1. columbium (Nb), (001) surface plane, 14.7 Å film: MS2 calculated band gap 0.00 eV [measured: bulk Nb (Im-3m): band gap = 0 eV (a metal, no gap)]
2. (111) α′-InAg3 surface, 7.2 Å film: LDA calculated band gap 0.00 eV
3. (10-10) TaZrC2 surface (R-3m), 5.6 Å film: PBE calculated band gap 0.00 eV
4. MgS2 (R-3m), (11-20) surface, 5.9 Å film: HSE06 calculated band gap 2.15 eV